formula & space group & theory & result \\
\hline
Ba2O2Se2Sn & I4/mmm & r2SCAN & second-order elastic constant C11 120 GPa; second-order elastic constant C12 68.9 GPa; second-order elastic constant C13 18.6 GPa; second-order elastic constant C33 76.2 GPa; second-order elastic constant C44 15.5 GPa; second-order elastic constant C66 82.5 GPa \\
SbTe2Tl & R-3m & r2SCAN+rVV10 & second-order elastic constant C11 71.4 GPa; second-order elastic constant C12 16.4 GPa; second-order elastic constant C13 26.3 GPa; second-order elastic constant C33 44.7 GPa; second-order elastic constant C44 32.7 GPa; second-order elastic constant C14 18.1 GPa \\
NH4NaPO3F·H2O & Pc & r2SCAN+rVV10 & second-order elastic constant C46 0.8 GPa \\
MgVO2 & Fd-3m & r2SCAN+U & second-order elastic constant C11 368 GPa; second-order elastic constant C12 79.6 GPa; second-order elastic constant C44 103 GPa \\
intermetallic Mg8Rh2Ir & C2/m & r2SCAN & second-order elastic constant C46 16.1 GPa \\
indium niobium oxide (InNb3O9) & P21 & r2SCAN & second-order elastic constant C44 25.8 GPa; second-order elastic constant C55 99.5 GPa; second-order elastic constant C66 14.4 GPa; second-order elastic constant C15 -12.7 GPa; second-order elastic constant C25 -3.9 GPa; second-order elastic constant C35 -34.8 GPa \\
BaCa2PtO5 & Immm & r2SCAN & second-order elastic constant C44 72.4 GPa; second-order elastic constant C55 71.0 GPa; second-order elastic constant C66 36.9 GPa \\
InAl2C & P63/mmc & r2SCAN & second-order elastic constant C11 263 GPa; second-order elastic constant C12 73.0 GPa; second-order elastic constant C13 16.4 GPa; second-order elastic constant C33 244 GPa; second-order elastic constant C44 28.6 GPa \\